Computed values

Within RPBE ΔSCF on r²SCAN+rVV10 geometries, a Co atom (bonded to 5 C and Co; one of 2 alike) of gaseous dicobalt octacarbonyl (Co2(CO)8) (isolated-molecule calculation) (remark: less sure for a transition metal in a compound) is found to have a core-level Co 2p3/2 binding-energy shift (relative to Co bonded to 7 C in gaseous CoCp(CO)2) of 0.79 eV. Se on Ru's site at the coherent twin boundary on (10-12) in Ru (P63/mmc) was studied in DFT-r2SCAN (remark: not checked against measurements; the reference site may not be converged), where its E_seg at the tighter in-plane site of the fault, negative for binding equals -1.142 eV. Within LAK on r²SCAN geometries, an O atom (bonded to 4 In at 2.09 to 2.33 Å) in amorphous In2O3 (defect-free, quenched sample 3) (remark: such values missed their lab check; a learned potential made the glass) is found to have a ¹⁷O quadrupole coupling constant (C_Q) of -1.50 MHz. Within optB88-vdW//rev-vdW-DF2, AlBr_ads → Al_ads + Br_ads on the (110) surface of molybdenum (remark: the same calculation in rev-vdW-DF2 missed its lab check; an earlier saddle may be higher; the saddle is mainly another motion than the bond's breaking) is found to have an Ea from the adsorbed reactant of 0.08 eV and a transition-state energy relative to the gas-phase reactant of -2.61 eV. Ta_Si in beta-silicon nitride (defect charge +1, conc. 1E20 cm-3, w/o free-carrier scattering, directional avg.) was studied in r²SCAN + T-matrix and Boltzmann transport (remark: this method missed its lab check on dopants that give free carriers; the defect's scattering is probably a little low; this method makes the pure crystal's conductivity far too high; a defect's relative effect may be much too large), where its κL reduction at 300 K equals 71 %. Within DFT-r2SCAN, an O atom (bonded to 3 In; 2.70 Å from the defect) at interstitial H (charge -1; as H on metal; nearest metals In at 1.9 Å, In at 1.9 Å, In at 2.8 Å, In at 3.0 Å and In at 3.3 Å) in amorphous indium-gallium oxide (2:1 In:Ga) (remark: such values missed their lab check; a learned potential made the glass; usually not the lowest form at this charge; includes a lasting rearrangement of the glass) is found to have a ¹⁷O quadrupole coupling constant (C_Q) of 5.69 MHz and an EFG asymmetry parameter η of 0.26. Within HSE06 + Boltzmann transport with a constant mean free path, ScNiSn (P-62m, hexagonal) (cell and coordinates from the r²SCAN meta-GGA) (remark: not checked against measurements) is found to have a transverse orbital magnetoresistance Δρ/ρ at Bλ = 100 T nm (averaged over three axes) of 1.1 %, a transverse orbital magnetoresistance Δρ/ρ at Bλ = 1000 T nm (averaged over three axes) of 47 %, a three-axis-averaged longitudinal orbital magnetoresistance at Bλ = 100 T·nm of 0.58 % and a three-axis-averaged longitudinal orbital magnetoresistance at Bλ = 1000 T·nm of 24 %. interstitial H at the coincidence interface of C54 TiSi2(001) with Ta-terminated WC-type TaN(0001) (most stable interstitial site, one solute atom per 1.38 nm², matched at 7:19 surface cells, rotated by 4.2°, TaN strained by -1.2% and -1.8%, with a the shortest axis and c the longest) was studied in DFT-r2SCAN (remark: not checked against measurements; an idealized interface, with no sites tried inside the TaN; the host has moments that may be an artifact), where its ΔE_seg (bulk interstitial reference in TiSi2, negative = segregation favored) equals -0.68 eV.